First-principles data

BaCu2TiS4 (I222) by LDA (remark: doubtful: it includes the strain energy of another functional's geometry) => ΔEf -1.15 eV/atom
C10H8Cl2AgI2N2 (P-1), -2.4% biaxial strain in the (001) plane by r2SCAN+D3(BJ) => mean atomic volume 13.2 A^3/atom
K2MgCl2I2 (I4/mmm), at 0.5 GPa by PBEsol => mean atomic volume 30.4 A^3/atom
Ti6Co4Si3Ge3 (Amm2) by HSE06 => calculated band-gap energy 0.00 eV